First-principles data

MnFe5Pd3Ni3 (space group No. 8) was studied in vdW-DF2, where its DOS within ~0.4 eV of EF equals 0.916 states/eV per atom, its spin polarization P close to the Fermi level equals -20.12 % and its maximum site-projected spin moment equals 3.297 Bohr magnetons. Zr4Ag3Pd5Sn4 (space group No. 215) was studied in mBEEF (remark: doubtful: the cell and its end members may not have kept one structure), where its mixing energy relative to ZrPd2Sn and ZrAg2Sn in the Fm-3m structure equals -31.99 meV/atom. Hf5VRu4 (space group No. 123) was studied in r2SCAN (remark: not the ground state; doubtful), where its V/N equals 17 A^3/atom. Within SevenNet-l3i5 (machine-learned potential), neutral antisite calcium on the tungsten sublattice (Ca_W) in Sr2CaWN4 (space group No. 31) (32-site supercell, all Δμ = 0 relative to the elemental phases) is found to have a ΔEf of 6.8 eV. A neutral scandium monovacancy (V_Sc) (next to 12 Al, 1 Hf and 3 Sc) in Sc3HfAl8 (space group No. 8) (36-site supercell, all Δμ = 0 relative to the elemental phases) was studied in BLYP (remark: doubtful: it includes the strain energy of another functional's geometry), where its ΔEf equals 1.9 eV. The (100) face of CaO2 (space group No. 33) (3.5 Å thick) was studied in r2SCAN, where its VBM depth below vacuum equals 5.5 eV. Within mBEEF, Fe4CoPt (space group P2/m) is found to have a net magnetization of 2.3 Bohr magnetons per atom. A neutral iron monovacancy (V_Fe) (site 1 of 3) in Fe5Ga3 (space group No. 65) (supercell of 32 atoms) was studied in PBEsol+DMFT, where its highest long-lived on-site d-electron moment in the paramagnetic (PM) phase equals 1.952 Bohr magnetons and its largest equal-time local magnetic moment of any d shell equals 2.391 Bohr magnetons.